First-principles data

Compound & Symmetry & System & Functional & Remark & Result \\
\hline
CH$_{3}$CH$_{2}$CH$_{2}$C on a tetragonal MoSi$_{2}$(110) surface terminated by both Mo and Si atoms & - & - & rev-vdW-DF2 & this method missed its lab check & ΔE$_{form}$ (ref. CH$_{4}$(g) and H$_{2}$(g)) 1.90 eV \\
wurtzite-structure Zn$_{0.67}$Mg$_{0.33}$O with 8.33% cation-site occupancy by gallium and 4.17% charge-compensating metal-site vacancies & - & stress-free, one quasi-random Zn26Mg16Ga4O48 cell, single domain & r²SCAN & the same calculation in r2SCAN+rVV10 missed its lab check & piezoelectric strain constant d$_{33}$ 23.1 pm/V; piezoelectric strain constant d$_{31}$ -9.3 pm/V; piezoelectric strain constant d$_{15}$ -10.1 pm/V; effective piezoelectric coefficient d33,f of a clamped film along c 11.20 pm/V \\
amorphous Al$_{2}$O$_{3}$ bearing 7.2 OH groups per square nanometer & - & C atom (bonded to N and 3 C; one of 2 alike) of intact adsorbed W(NtBu)2(NMe2)2, coverage 0.45 per nm² & r2SCAN+rVV10 & one small patch, and a learned potential made the glass; the surface is metastable, as it has a lower form; at best metastable, as a reacted form is lower & r(C-N) 1.45 Å; smallest bonded C–C distance 1.53 Å; longest C–C bond 1.54 Å; height above the topmost non-hydrogen atom of the adsorbate-free surface 3.1 Å \\
amorphous In-Zn oxide (In:Zn = 1:2) & - & O atom (bonded to 3 In; 2.98 Å from the defect) at an O vacancy holding two H (charge +2; as one H on metal and a hydroxyl; the missing O was bonded to 2 In and 2 Zn; nearest metals Zn at 1.9 Å, In at 2.4 Å, Zn at 2.7 Å, In at 2.7 Å and Zn at 3.1 Å) & HSE06 on r2SCAN geometries & such values missed their lab check; a learned potential made the glass & ¹⁷O quadrupolar coupling constant C_Q 4.98 MHz \\
NaCl-type Al$_{0.75}$Sc$_{0.25}$N with beryllium substituting for 8.33% of the cations and oxygen for 8.33% of the anions & - & stress-free, one quasi-random Al32Sc12Be4N44O4 cell & r2SCAN+rVV10 & - & ECN of Al 5.8; d$_{mean}$(Al), bond length 2.043 Å; ECN of Sc 5.9; d$_{mean}$(Sc), bond length 2.147 Å; ECN of Be 3.0; d$_{mean}$(Be), bond length 1.741 Å \\
a-HfOF$_{2}$ & - & reaction HfI3* + F* + SiI4(g) → HfI4* + SiFI3(g) at a top Hf atom (originally bonded to 6 F), 1.39 nm² cell & ωB97M-V//r2SCAN+rVV10 & not checked against measurements; a state may be metastable; one site of one small amorphous model & reaction energy ΔE for taking up the ligand 0.18 eV \\
a Si dangling bond (backed by three O) near the interface of SiO2 on Si0.75Ge0.25(110) strained to Si & - & 4.3 Å into the amorphous SiO2 from interface 2, total charge 0, reaction: Si-H + NH3 → Si-NH2 + H2 & HISS & one path at one site in one model; an end point may not be fully relaxed; may include a change elsewhere in the stack; the path dips below its start; the path dips below its end; the reactants have a lower arrangement; not checked against measurements & ΔE$_{rxn}$ -0.61 eV \\
titanium disilicide & Cmcm & Mn diffusion by exchange with a vacancy, on Ti's site, paired with a vacancy of Ti, axes a < c < b & r²SCAN & - & net Bader charge of the Mn atom in the transition state 0.16 e; magnetic moment of Mn at the transition state 2.35 Bohr magnetons; V$_{rel}$ (saddle point) 8.6 Å³; d$_{min}$(Mn-Si) at the TS 2.22 Å; d$_{min}$(Mn-Ti) at the TS 2.88 Å \\
amorphous hydrogenated silicon carbide (a-SiC:H) containing 42 at.% hydrogen (Si$_{40}$C$_{44}$H$_{60}$ model) & - & reaction Si-C + H2S → Si-SH + H-C of one molecule with one Si-C bond, at one 1.9 Å bond picked as typical, with the attacked Si bonded to 4 C, and the leaving C to 2 H and 2 Si at angles of 106°, 108° and 109° to the bond & r2SCAN on r2SCAN+rVV10 geometries & barely checked against measurements; the glass is a bond-switching model; other bonds change too; probably about 0.2 eV too low, to judge by coupled cluster on molecules; the highest of 2 saddles & transition state energy E$_{TS}$ (referenced to the free gas and pristine glass) 3.92 eV; activation energy relative to the molecule's lowest-energy state next to the bond 3.08 eV \\
ferroelectric orthorhombic hafnium oxide & - & Sr$_{\mathrm{Hf}}$-V$_{\mathrm{O}}$ complex, charge +1, spin 1/2, on the O site with 3 Hf at a mean 2.10 Å, about C1 symmetry & r2SCAN on HSE06 geometries & this charge is never the stable one; the electron may be partly the host's own & total hafnium spin population -0.03 electrons; total oxygen spin population 1.02 electrons; total strontium spin population 0.01 electrons \\
Al$_{2}$O$_{3}$/4H-SiC(0001) interface & - & O vacancy (charge +2; 1.8 Å into the amorphous Al2O3 from the interface at the C face (000-1) of 4H-SiC; nearest its centre are O at 2.1 Å, Al at 2.1 Å and O at 2.5 Å) in a stack & PBEsol on HSE06 geometries & atoms' shifts narrowly missed their lab check; one small model of the interface; includes a wider rearrangement of the stack; atoms move off their sites & initial-state O 1s binding energy shift due to the defect, for a single atom 2.1 Å from the defect centre 1.37 eV; initial-state Al 2p binding energy shift due to the defect, for a single atom 2.1 Å from the defect centre 1.31 eV; initial-state ΔBE(O 1s) due to the defect (single atom, lower ΔBE of 2 site types 2.5 Å from defect center) 1.03 eV; initial-state O 1s BE shift due to the defect for the atom with the higher of 2 distinct values 2.5 Å from its center 1.12 eV; initial-state O 1s binding energy shift due to the defect, for a single atom 2.6 Å from the defect centre 0.76 eV; initial-state ΔBE(Al 2p) due to the defect (single atom, lower ΔBE of 2 site types 2.9 Å from defect center) 0.87 eV \\
amorphous HfO2 between Ti3AlC(001) electrodes & - & Al atom (bonded to 1 O at 1.84 Å and 8 Ti at 2.67 to 3.21 Å; bonded to the added O; 4.1 Å into the electrode from the electrode's outer plane) at interstitial O (4.0 Å into the electrode from the electrode's outer plane) in a stack & r2SCAN ΔSCF & atoms' shifts narrowly missed their lab check; one small model of the interface; the stack's own moments are left out & Fermi-level-referenced Al 2p binding energy (calibrated with one measured line) 72.64 eV \\
tantalum nitride (Ta$_{4}$N$_{5}$) & I4/m & point defect Zn$_{\mathrm{i}}$ & RPBE on r2SCAN geometries & not checked against measurements & heat of solution of Zn from bulk zinc 2.59 eV \\
H transfer to the surface (SiH$_{3}$CH$_{3}$* → SiH$_{2}$CH$_{3}$* + H*) on the Si-terminated Mo$_{3}$Si(110) slab with a preadsorbed Cl layer of 8.9 atoms nm⁻² & - & 1.35 nm² cell & rev-vdW-DF2 & this method missed its lab check on clean surfaces' barriers; the layer rearranges into a higher form than its reference, and a lower one may exist; only an estimate, as no saddle converged & transition-state energy relative to the adsorbed reactant 0.96 eV; E$_{a}$,rev (from separately adsorbed products) 0.49 eV; E$_{TS}$ relative to the gas-phase reactant 0.75 eV \\
amorphous oxide of In and Zn in the atomic ratio 1:1 & - & In atom (bonded to 6 O; 3.71 Å from the defect) at an O vacancy (charge 0; the missing O was bonded to 2 In and 2 Zn; nearest metals In at 1.7 Å, In at 2.0 Å, Zn at 2.1 Å, Zn at 2.5 Å and In at 3.6 Å) & r²SCAN & such values missed their lab check, which had only other elements; a learned potential made the glass & ¹¹⁵In C_Q -116 MHz; quadrupolar asymmetry 0.85 \\
reaction 2 MoCp2Cl2(g) + 10 N2H4(g) → Mo(s) + MoCl4(g) + 20 HCN(g) + 20 H2(g) & - & - & rev-vdW-DF2 & this method missed its lab check, putting depositions too far uphill & electronic energy of reaction 23.19 eV; reaction Gibbs energy at 200 °C with all gaseous species at partial pressures of 1 bar -2.71 eV; reaction Gibbs energy at 300 °C with all gaseous species at partial pressures of 1 bar -6.89 eV; reaction Gibbs energy at 400 °C with all gaseous species at partial pressures of 1 bar -11.14 eV \\
the transition state in the aqueous cleavage of the Zr-O bond of Zr(OSiH3)2(OH)-OSiH3 (a cluster model of a silicate of Zr) by water & - & 3 further explicit waters, in pure water, hydrolysis; at this point: Zr-O breaks & B3LYP-D4/C-PCM & - & internuclear distance of the scissile Zr–O bond to the leaving group 3.430 Å; modulus of the imaginary frequency ω$_{i}$ 58 cm⁻¹ \\
monoclinic HfO$_{2}$(001) film on an amorphous SiO$_{2}$ substrate & - & Hf atom (bonded to 8 O at 2.05 to 2.60 Å; 3.3 Å from the defect's centre; 1.4 Å into the monoclinic HfO2 from the interface) at an O vacancy with added N (charge +2; spin moment 1 μB; 0.3 Å into the amorphous SiO2 from the interface) in a stack & PBEsol ΔSCF on HSE06 geometries & atoms' shifts narrowly missed their lab check; one small model of the interface; the mean of any spin-split line; includes a wider rearrangement of the stack; atoms move off their sites; the frozen core made Hf's shifts 21% too large in test molecules & Hf 4f XPS peak shift on the binding-energy scale, measured from the mean position inside the defect-free monoclinic-phase HfO$_{2}$ 0.95 eV \\
3C-SiC & F-43m & Cu on C's site, neutral, 3 unpaired electrons & r²SCAN & - & Cu-Si bond length (4 nearest Si atoms) 2.12 Å; stretching force constant between copper and each of its 4 nearest silicon atoms 12.5 eV/Å² \\
HfF$_{4}$ + GeH$_{4}$ → HfHF$_{3}$ + GeH$_{3}$F (gas-phase ligand exchange) & - & - & collision-limit rate theory on r2SCAN-D4//ωB97X-D3(BJ) & not checked against measurements; no saddle was found, and the real rate may be far lower & log10 of an upper limit on the rate constant (cm³ molecule⁻¹ s⁻¹) at 100 °C in the high-pressure limit -31.7; log10 of an upper limit on the rate constant (cm³ molecule⁻¹ s⁻¹) at 200 °C in the high-pressure limit -26.7; log10 of an upper limit on the rate constant (cm³ molecule⁻¹ s⁻¹) at 300 °C in the high-pressure limit -23.4; log10 of an upper limit on the rate constant (cm³ molecule⁻¹ s⁻¹) at 400 °C in the high-pressure limit -21.1 \\
diamond cubic Si & Fd-3m & Pt on Si's site next to interstitial C, net spin 1 μB at charge +1 and 0 μB at charge 0, in a metastable form at charge +1 & DD-r2SCAN & the same atoms are lower as another defect; the spin is unsure; such values missed their lab check & ΔE$_{rel}$ at q = +1, initial geometry q = 0 0.09 eV; Huang–Rhys factor S for relaxation in charge state +1 from the geometry of charge state 0 4.6; effective mode energy in charge state +1, one-dimensional +1/0 configuration coordinate 20 meV; ΔE$_{rel}$ at q = 0, initial geometry q = +1 0.09 eV; Huang–Rhys factor S for relaxation in charge state 0 from the geometry of charge state +1 4.5; effective mode energy in charge state 0, one-dimensional +1/0 configuration coordinate 21 meV \\
Pt-Al compound PtAl & P2$_{1}$3 & free-standing (100) slab, 3.9 nm thick,, 32 atomic layers, both faces Al/Pt-terminated and cut 0.92 Å above the next Al/Pt layer, 300 K, current along the less conductive in-plane <100> axis & RPBE on rescaled r2SCAN geometries & not checked against measurements & Sharvin conductance per width G$_{Sh}$/W at a Fermi-level offset of -0.2 eV 16.3 G₀/nm; Sharvin conductance per width G$_{Sh}$/W at a Fermi-level offset of -0.1 eV 11.9 G₀/nm; Sharvin conductance per width G$_{Sh}$/W at a Fermi-level offset of +0.1 eV 8.62 G₀/nm; Sharvin conductance per width G$_{Sh}$/W at a Fermi-level offset of +0.2 eV 8.71 G₀/nm \\
HZO & P2$_{1}$ & point defect Li$_{\mathrm{Hf}}$, an ordered alloy & DD-RSH-CAM & - & (0/+) charge transition level above the VBM 1.58 eV; (0/+) charge transition level below the CBM 5.14 eV; (-/0) charge transition level above the VBM 1.93 eV; (-/0) charge transition level below the CBM 4.79 eV; (3-/-) charge transition level above the VBM 2.43 eV; (3-/-) charge transition level below the CBM 4.29 eV \\
initially bare Si$_{0.5}$Ge$_{0.5}$(100)-p(2×2) with buckled dimers after adsorption of 8.2 Cl per nm² & - & removal of one surface atom as SiCl2(g), 1.23 nm² cell & RPBE//r2SCAN+rVV10 & not checked against measurements; a rebuilt layer, which a real surface needn't reach; an upper bound; one random arrangement of the alloy & energy required for removal at the least strongly held site found, any ligands being taken from the surface 1.88 eV \\
gas-phase reaction between Ti(CH$_{3}$)Cl$_{3}$ and SiH$_{3}$ yielding Ti(CH$_{3}$)Cl$_{2}$ and SiH$_{3}$Cl by abstraction & - & - & ωB97X-D3(BJ) & - & internuclear separation of the reacting Ti–Cl bond in the first reactant 2.17 Å; BO_Mayer(Ti–Cl) of the reacting bond in reactant 1 1.15; Ti Hirshfeld charge (first reactant) 0.45 e \\
H at an interstitial site in a-Ga$_{2}$O$_{3}$ & - & 180-atom sample no. 4 & HISS + transition-state theory with r2SCAN prefactors & a learned potential made the glass; the activation energy is too high, to judge by measurements & log10 of the defect diffusion coefficient in cm²/s for charge state +1 at 100 °C -19.6; log10 of the defect diffusion coefficient in cm²/s for charge state +1 at 200 °C -15.6; log10 of the defect diffusion coefficient in cm²/s for charge state +1 at 300 °C -13.1 \\
amorphous oxide of In and Ga in the atomic ratio 1:5 & - & O atom (bonded to 4 Ga at 1.86 to 2.14 Å), defect-free, quenched sample 8 & LAK on r2SCAN geometries & such values missed their lab check; a learned potential made the glass & ¹⁷O quadrupolar coupling constant C_Q 2.47 MHz \\
amorphous Al2SiO5 & - & reaction Al-O + HBr → Al-Br + H-O of one molecule with one Al-O bond, lowest found in a search over such bonds & rev-vdW-DF2 on r2SCAN+rVV10 geometries & the same calculation in r2SCAN+rVV10 missed its lab check on reaction energies; a learned potential made the glass; the search is unsure in glasses with a metal & energy of the product minus that of the free molecule plus the empty glass -0.63 eV \\
gaseous S(NEt2)2 & - & name: bis(diethylamido)sulfur & B2GP-PLYP-D3(BJ)//ωB97X-D3(BJ) & not checked against measurements; the ion is at best metastable & adiabatic EA (anion relaxes to weakly associated fragments) -0.39 eV; vertical detachment energy (VDE) of the anion as a loosely bound fragment complex 1.90 eV \\
platinum & Fm-3m & step running along the [011] direction on the (100) facet, unreconstructed, one layer high, from the vicinal (11 -1 1) surface with terraces 15.2 Å wide & LDA on rescaled PBEsol geometries & rough, as it depends on the slab's thickness; such dipoles came out smaller than the few measured ones & step dipole moment per repeat unit (positive when it reduces the work function) 0.062 D \\
amorphous Ga-Zn oxide (Ga:Zn = 1:1) & - & O atom (bonded to 1 Ga and 3 Zn; 3.74 Å from the defect) at interstitial H (charge +1; as a hydroxyl; nearest metals Ga at 2.3 Å, Zn at 2.4 Å, Zn at 2.5 Å, Ga at 2.7 Å and Ga at 2.8 Å) & HSE06 on r2SCAN geometries & such values missed their lab check; a learned potential made the glass & ¹⁷O quadrupolar coupling constant C_Q 1.29 MHz \\
amorphous HfO$_{2}$ on an amorphous Al$_{2}$O$_{3}$ substrate & - & Hf atom (bonded to 6 O at 2.00 to 2.23 Å; 2.7 Å from the defect's centre; 3.3 Å into the amorphous HfO2 from the interface) at an O vacancy (charge +2; 5.1 Å into the amorphous HfO2 from the interface) in a stack & r2SCAN ΔSCF on HSE06 geometries & atoms' shifts narrowly missed their lab check; one small model of the interface; includes a wider rearrangement of the stack; the frozen core made Hf's shifts 21% too large in test molecules & Hf 4f CLS vs. the same atom with the defect absent 0.28 eV \\